First-principles data

According to optB88-vdW//rev-vdW-DF2, ZnCl* on Zn-precovered Ru(0001), 15.7 Zn nm⁻² (cell cross-section 1.02 nm^2) (remark: the same calculation in rev-vdW-DF2 missed its lab check on clean surfaces; an adsorbed state may be short-lived) has a change in adsorbate binding energy from the clean surface (positive = weakened, negative = strengthened) of 0.79 eV.

At the r2SCAN+rVV10//rev-vdW-DF2 level, TaCl5 adsorbed on Si-terminated TaSi2(10-12) precovered with 6.5 CH3 per nm² (1.53 nm² cell) (remark: the same calculation in rev-vdW-DF2 missed its lab check on clean surfaces; the surface itself rearranges; the clean surface was searched harder than the layer; it binds differently on the clean surface) shows a change in adsorbate binding energy from the clean surface (positive = weakened, negative = strengthened) of 1.10 eV.

At the RPBE//rev-vdW-DF2 level, MoF5* on Si-precovered Mo(110), 10.7 Si nm⁻² (cell cross-section 1.12 nm^2) (remark: the same calculation in rev-vdW-DF2 missed its lab check on clean surfaces; a ligand has nearly left the adsorbed molecule; an adsorbed state may be short-lived; it may split as it lands) shows a change in adsorbate binding energy from the clean surface (positive = weakened, negative = strengthened) of 0.95 eV.

At the rev-vdW-DF2 level, Si2H6 at the Si-terminated (111) surface of CoSi2 precovered by 0.7 iPr-dad per nm² (1.49 nm² cell, iPr-dad: 1,4-diisopropyl-1,4-diazabutadiene) (remark: this method missed its lab check on clean surfaces; the clean surface's cell may differ in width) shows a change in adsorbate binding energy from the clean surface (positive = weakened, negative = strengthened) of -0.12 eV.

At the RPBE//rev-vdW-DF2 level, O2* on Cl-precovered Rh(211), 5.6 Cl nm⁻² (cell cross-section 1.07 nm^2) (remark: the same calculation in rev-vdW-DF2 missed its lab check on clean surfaces; an adsorbed state may be short-lived; it may split as it lands) shows a change in adsorbate binding energy from the clean surface (positive = weakened, negative = strengthened) of 1.53 eV.